First-principles data

With r2SCAN + a Boltzmann size-effect model, we obtain for Li₂PtGa (space group F4̄3m, no. 216) (J ∥ [110] on (001), single crystal, Fuchs-Sondheimer-type diffuse surfaces with p = 0) (remark: not checked against measurements; its bulk resistivity comes from a calculation that missed its lab check) a resistivity at 295 K for a film thickness of 5 nm of 18.6 μΩ·cm, a resistivity at 295 K for a film thickness of 10 nm of 13.7 μΩ·cm and a resistivity at 295 K for a film thickness of 20 nm of 11.0 μΩ·cm.
Calculations on the reaction P=O + HF → P(F)-OH of one molecule with one P=O bond in phosphosilicate glass (P/Si molar ratio 0.125, simulated as Si₃₂P₄O₇₄) (at one 1.45 Å bond picked for a low transition state, with the attacked P bonded to 4 O, and the double bond's O to 1 P, in the product) with r2SCAN+rVV10 (remark: the glass is a bond-switching model) yield a distance from the attacked P to the double bond's O of 1.59 Å, a P(attacked)–F(molecule) distance of 1.71 Å, a F–H distance (F from the molecule, H the transferred atom) of 2.02 Å and a distance from the double bond's O to the transferred H of 0.97 Å.
Calculations on the gas-phase reaction Zn(acac)2(NH3) → Zn(acac)2 + NH3 (acac: acetylacetonato) with a collision-limit estimate on r2SCAN-D4//PBE0-D3(BJ) (remark: not checked against measurements) yield an upper limit of log10 k∞ (k∞ in s⁻¹) at 200 °C of 11.9, an upper limit of log10 k∞ (k∞ in s⁻¹) at 300 °C of 12.6 and an upper limit of log10 k∞ (k∞ in s⁻¹) at 400 °C of 13.1.
With rev-vdW-DF2, we obtain for SiSiSi adsorbed on the Ru(0001) surface (remark: an adsorbate's atoms are at most weakly bonded to each other; some starts fell apart, so it may be short-lived) a shortest Si-Ru distance (adsorbate Si, surface Ru) of 2.39 Å and a longest Si-Si bond length in the adsorbate of 2.73 Å.
With r2SCAN meta-GGA, we obtain for a Ga atom (bonded to 5 O; 3.60 Å from the defect) at an O vacancy holding two H (charge +2; as one H on metal and a hydroxyl; the missing O was bonded to 4 Ga; nearest metals Ga at 1.8 Å, Ga at 2.0 Å, Ga at 2.2 Å, Ga at 2.2 Å and Ga at 3.3 Å) in a-In-Ga-O (cation ratio In:Ga = 1:2) (remark: not checked against measurements; a learned potential made the glass; without the cell's charged background, about 0.2 eV higher per unit of positive charge; with the core hole its sign may differ) an initial-state contribution to the Ga 1s binding energy shift from the average over Ga atoms in the defect-free film of 0.31 eV and a defect-induced initial-state shift in the Ga 1s binding energy of the same atom of 0.29 eV.
With scalar-relativistic r2SCAN, we obtain for a single gas-phase pair of neutral Pd and Cs atoms (lowest state found, referenced to the free atoms) (remark: not checked against measurements) an interatomic potential at 2.4 Å of -1.856 eV.
Calculations on a substitutional carbon impurity at the oxygen site neighboring the hydrogen interstitial in monoclinic HfO₂ (O sublattice position coordinated by 4 Hf atoms, mean separation 2.20 Å, total spin magnetization 1 μB (charge state -2), 0 μB (charge state -3)) with HISS (remark: one charge is never the lowest (negative U); the pair isn't bound at some charges; such values missed their lab check) yield a photoluminescence linewidth at 0 K for recombination of a conduction-band electron with the defect in charge state -2 of 0.51 eV.
Calculations on IrH(PF₃)₄ adsorbed on Ir(111) with an O precoverage of 5.0 nm⁻² (cell cross-section 1.61 nm^2) with rev-vdW-DF2 yield a longest iridium-phosphorus bond length in the adsorbate of 2.25 Å, a longest fluorine-phosphorus bond length in the adsorbate of 1.58 Å and an Ir–H bond length in the adsorbate of 1.65 Å.
Calculations on a substitutional titanium impurity at the indium site in zinc-blende InP (Δμi = 0 for all elements, relative to the elemental phases) with HSE06 hybrid DFT (remark: a hybrid suits this metal reservoir poorly; not checked against measurements) yield a midgap formation energy of -0.39 eV, a favoured charge state with the Fermi energy at the middle of the band gap of 0.00 e, an E_f(q = +1, EF = E_VBM) of -0.96 eV and an E_f(q = 0, EF = E_VBM) of -0.39 eV.
Calculations on the gas-phase dissociation ZrCl4(py) → ZrCl3(py) + Cl (py: pyridine) with PBE0-D3(BJ)//ωB97X-D3(BJ) (remark: not checked against measurements) yield a bond dissociation energy (BDE) at 0 K of 4.55 eV.
Calculations on the gas-phase reaction HfCpCl3 + Si(NH2)(OSiH3)3 → Hf(NH2)CpCl2 + SiCl(OSiH3)3 (second reactant: a molecular model of an amino group on oxide; surface modeled: silicon oxynitride) with r2SCAN-D4//ωB97X-D3(BJ) (remark: not checked against measurements) yield a ΔHr(T = 298 K) of 53.5 kJ/mol.
Calculations on Pt at an Ta site in a-Ta₅₀Si₂₀N₃₀ (averaged over sites) with r2SCAN meta-GGA (remark: not checked against measurements; a learned potential made the glass) yield an E_sub (vs. bulk Pt and bulk Ta) of 1.01 eV.
Calculations on the gas-phase dissociative ionization e⁻ + GaMe2(SH) → GaMe(SH)⁺ + CH3 + 2 e⁻ with r2SCAN-D4//ωB97X-D3(BJ) (remark: not checked against measurements) yield a thermochemical threshold at 0 K of 9.65 eV.
Calculations on the intermediate in the aqueous oxidation of the Ge-Si bond of Ge(SiH3)(OH)2-SiH3 (a cluster model of SiGe) by H2SO5 (3 further explicit waters, etchant at 1 mol/L, its parts already together, multistep oxidation; at this point: adduct) with ωB97M-V/SMD//B3LYP-D4 yield a Ge-Si WBO (bond to leaving group) of 0.94, an IAO partial charge of the central Ge of 0.81 e and an IAO charge on the leaving Si of 0.46 e.
With DFT (PBEsol), we obtain for rs-AlN with 8.33 cation% B (fully relaxed, single Al₄₄B₄N₄₈ SQS) (remark: the same calculation in r2SCAN+rVV10 missed its lab check) a ΔE relative to wurtzite of 299.3 meV per formula unit.
With rev-vdW-DF2, we obtain for the reaction Mo(NH)(OH)Cl* → Mo(NH)(OH)* + Cl* on Mo/N-terminated β-Mo2N(001) a Mo-Cl bond length in the transition state (breaking bond) of 2.92 Å, an imaginary frequency of the transition state (magnitude, rigid slab) of 45 cm^-1, a net Bader charge of the adsorbate at the transition state of -1.04 e and a zero-point vibrational energy correction to the forward reaction barrier of -0.02 eV.
Calculations on a bilayer van der Waals heterostructure of SnS₂ on HfS₂ in the antiparallel AbC BaC configuration (stacking written from the bottom layer up, anion sites capitalized, lattice mismatch fully accommodated by strain) with rev-vdW-DF2 (remark: not checked against measurements; sensitive to the choice of valence shells) yield a relative stacking energy (AbC AcB set to zero) of 11.43 meV per unit cell and a distance from the top atomic plane of the lower layer to the bottom atomic plane of the upper layer of 3.036 Å.
With CCSD(T)//ωB97X-D3(BJ), we obtain for the gas-phase dissociative ionization e⁻ + HfMeF → HfF + CH3⁺ + 2 e⁻ (remark: not checked against measurements; the spin-orbit correction may lower a closed shell slightly too much) a thermochemical threshold at 0 K of 12.74 eV.
Calculations on a Si dangling bond (backed by two Si and one O) with Al in place of the Si near the interface of HfO2/SiO2 on Si(001) (in the silicon, 0.6 Å away from interface 1 with SiO₂, top (001) face) with HSE06 hybrid DFT (remark: one site in one model; shallow levels aren't counted) yield a defect charge stable across the Si bandgap of 0.00 e.
Calculations on an I atom (bonded to Hf; one of 4 alike) of gaseous hafnium tetraiodide (HfI4) (isolated gas-phase molecule) with r2SCAN+rVV10 yield an iodine–hafnium bond length of 2.66 Å.
Calculations on an O atom (bonded to 1 In, 2 Ga and 1 Zn; 3.39 Å from the defect) at interstitial H (charge -1; as H on metal; nearest metals Ga at 1.7 Å, Zn at 1.9 Å, Ga at 2.4 Å, Ga at 2.6 Å and Ga at 3.2 Å) in amorphous InGaZnO₄ cooled from the melt at 3 K/ps with r2SCAN meta-GGA (remark: such values missed their lab check; a learned potential made the glass; usually not the lowest form at this charge) yield a NQCC C_Q for ¹⁷O of -2.19 MHz and a η (EFG) of 0.65.
Calculations on a substitutional boron impurity at the silicon site in FeSi-type RuSi (space group P2₁3, no. 198) (Δμi = 0 for all elements, relative to the elemental phases) with rev-vdW-DF2 with HSE06 band edges (remark: an unsure finite-size correction; not checked against measurements) yield a midgap formation energy of 1.61 eV and a favoured charge state with the Fermi energy at the middle of the band gap of -1 e.
With r2SCAN meta-GGA, we obtain for the 13 O atoms (those within 4 Å of the defect) at interstitial H (charge -1; as H on metal; nearest metals Zn at 1.7 Å, Zn at 1.8 Å, In at 2.4 Å, In at 3.2 Å and Ga at 3.2 Å) in amorphous 4:2:3 indium-gallium-zinc oxide (remark: not checked against measurements; a learned potential made the glass; usually not the lowest form at this charge; includes a lasting rearrangement of the glass; without the cell's charged background, about 0.2 eV higher per unit of positive charge) an average initial-state O 1s BE shift vs. the same atoms in the defect-free cell of -0.09 eV.
Calculations on the band of the wag of OH2 bonded to Ga (mixed with the bend of OH bonded to Ga; the higher in wavenumber of 2 such; 2 modes per cell) on GaN(0001), with OH on three in four of the top Ga atoms and H2O on the rest (1.0 nm² cell) with rev-vdW-DF2 (remark: the slab has an unscreened polarization field) yield a harmonic freq. (intensity-weighted avg.) of 1082 cm^-1.
Calculations on wurtzite Al₀.₇₅Sc₀.₂₅N co-doped with Zn (8.33% of cation sites) and Hf (8.33% of cation sites) (fully relaxed, single Al₂₈Sc₁₂Hf₄Zn₄N₄₈ SQS) with DFT (PBEsol) (remark: the same calculation in HSE06 missed its lab check) yield a theoretical energy gap (counting any defect levels) of 2.2 eV.
With rev-vdW-DF2, we obtain for W adatom layer on the Si-terminated (112) face of tetragonal-phase WSi₂ (cell cross-section 1.24 nm^2) (remark: the surface itself rearranges; at best metastable in rev-vdW-DF2; lies above a mixture of thinner and denser layers in rev-vdW-DF2) an electron work function at a surface coverage of 6.4 nm⁻² of 4.51 eV and a q_Bader per adsorbate (average, 6.4 nm⁻²) of 0.04 e.
With ωB97M-V//ωB97X-D3(BJ), we obtain for the gas-phase dissociation GaMe2(nPr)⁻ → GaMe(nPr) + CH3⁻ (remark: not checked against measurements; the ion is at best metastable) a D(0 K) of 3.05 eV.
With DFT (PBEsol), we obtain for the band of the rock of GeH3 bonded to Ge (4 modes per cell) at the reacting site after the step Ge2H6(g) → GeH3* + GeH3* (at the two atoms of one dimer (bare Ge and bare Ge)) on Si (001) (2×1 phase, H-capped elsewhere) (supercell cross-section 2.4 nm²) (remark: the product may have lower forms) a harmonic freq. (intensity-weighted avg.) of 437 cm^-1.
Calculations on the gas-phase dissociative electron attachment e⁻ + GaMe3(NH3) → GaMe2(NH3)⁻ (as loosely held pieces) + CH3 with r2SCAN-D4//ωB97X-D3(BJ) (remark: not checked against measurements) yield a thermochemical threshold at 0 K of 2.53 eV.
Calculations on Ca-substituted m-phase ZrO₂ (P21/c) with a Ca cation fraction of 3.12% and a compensating O-vacancy fraction of 1.56% (epitaxial constraint: polar phase (001), biaxial strain 0%, orientation of lowest energy for this phase, 1 SQS, Zr₃₁CaO₆₃) with DFT (PBEsol) (remark: not checked against measurements) yield a mean strain-clamped static permittivity, electronic plus ionic of 20.4, a static εzz at fixed strain, z along the film normal, the long axis along z and the twofold axis normal to z of 17.0, a ⟨ε∞⟩ of 5.25, a lowest principal static dielectric constant at constant strain of 16.8, a median principal value of the static relative permittivity tensor, constant strain of 21.9 and a largest principal low-frequency dielectric constant, clamped (fixed strain) of 22.5.
Calculations on Si on Y's site in cubic Y2O3 (space group Ia-3) (in its lowest form at each charge) with DD-r2SCAN (remark: not checked against measurements) yield a trap level Et − Ev (+1/+2) of 1.43 eV, a pressure coefficient of the (+2/+1) charge transition level with respect to the valence band edge of -16 meV/GPa and a pressure derivative of the (+2/+1) level depth below the conduction-band minimum of 45 meV/GPa.
Calculations on the Cu adatom on Al-terminated D513 Cu2Al3(0001) (surface atoms displaced to the lowest-energy structure found in the as-cut cell) with RPBE + transition-state theory with r2SCAN vibrations (remark: the same calculation in r2SCAN missed its lab check on pure metals' adatoms; this form of the face wouldn't be stable in equilibrium) yield a log10[D_defect (cm²/s)] at T = 300 °C of -10.5.